First-principles data

Ta6FeAlGa (P-6), ε_[0001] = -0.5%, uniaxial
functional: BEEF-vdW
density of electronic states g(E) within roughly 0.2 eV on either side of the Fermi level: 0.610 states/eV per atom

PbMg2S3 (P3m1)
functional: DD-PBE0
theoretical direct band gap: 2.717 eV

ordered LuSe0.25S0.75 (Cmmm)
functional: optPBE-vdW
density of electronic states g(E) within roughly 0.2 eV on either side of the Fermi level: 0.361 states/eV per atom

PbHg3STe3 (Pmm2)
functional: DFT (r2SCAN)
average volume per atom: 35.6 A^3/atom

SrSn3Ti4O12 (Amm2), -1% uniaxial strain along [010]
functional: DFT-PBEsol
ΔE vs. the undeformed cell: 0.466 meV/atom
tension-positive uniaxial stress: -1.240 GPa

H4MnBi3NS6 (R3)
functional: DFT-PBEsol
effective mass of electrons: 0.39 m_0

ScPt2Ni (I4/mmm)
functional: hybrid DFT (HSE06)
remark: doubtful
G_VRH: 84.78 GPa
E_VRH: 219.7 GPa
C11: 297.0 GPa
C12: 89.12 GPa
C13: 141.5 GPa
C33: 275.3 GPa

tetragonal Mo2B (I4/mcm)
functional: DFT-PBEsol
formation energy per atom: -0.36 eV atom⁻¹
observed: formation enthalpy = -106.8 kJ/mol (tetragonal)

ClF5 (Cmc21)
functional: HSE06+D3
theoretical band-gap energy: 5.73 eV

CuCrO2 (P63/mmc), -1.5% biaxial strain in the (0001) plane
functional: DFT-PBEsol
net magnetization: 0.75 μB/atom

Ba2La2O5 (P4/mmm), keeping the Ba2Y2O5 lattice
functional: hybrid DFT (HSE06)
mean nearest-neighbour (NN) spacing: 2.368 Å
average of the 5 shortest interatomic distances from the La site: 2.222 Å

AgBiS (P1), pressure: 8 GPa
functional: DFT-PBEsol
mass per unit volume: 9.657 g/cm^3
mean nearest-neighbour (NN) spacing: 2.597 Å
shortest bond length from Ag to its first coordination sphere: 2.490 Å
maximum distance from Ag to its first-shell neighbors: 2.743 Å
dilatation ΔV/V: -19.75 %